compound & space group & case & method & remark & ΔE_f [eV] \\
\hline
Mg4Pt2PdAg & R-3m, #166 & neutral palladium antisite on the magnesium site (PdMg) (14-fold site), 32-atom cell, from the pure elements & r2SCAN meta-GGA & - & 1.0 \\
Zr2WMoS8 & Pmm2 & neutral F interstitial, 24-atom cell, from the pure elements & r2SCAN+SOC & doubtful: it includes the strain energy of another functional's geometry & -1.5 \\
Pd2CuIn & I4/mmm, #139 & neutral copper antisite on the indium site (CuIn), 32-atom cell, from the pure elements & GGA-PBEsol & - & 1.2 \\
HfTiNbSi6 & Cm & neutral Si vacancy (next to 4 Hf, 1 Nb and 4 Si), 36-atom cell, from the pure elements & HSE06 hybrid DFT & doubtful: it includes the strain energy of another functional's geometry & 2.3 \\
PbCd5S3Se3 & Cm, #8 & neutral native selenium interstitial (Se_i), 36-atom cell, from the pure elements & HSE06 hybrid DFT & - & 1.1 \\
MgZr3Pt2PdAl2 & Cm, #8 & neutral aluminum antisite on the platinum site (AlPt), 27-atom cell, from the pure elements & TM & doubtful: it includes the strain energy of another functional's geometry & 1.4 \\
SnGeSe4 & P-42c & neutral Ge vacancy, 24-atom cell, from the pure elements & DFT-LDA & doubtful: it includes the strain energy of another functional's geometry & 1.3 \\
4H-SiC & - & neutral silver at an interstitial site (Ag_i), 72-atom cell, from the pure elements & HSE06 hybrid DFT & doubtful: it includes the strain energy of another functional's geometry & 11.4 \\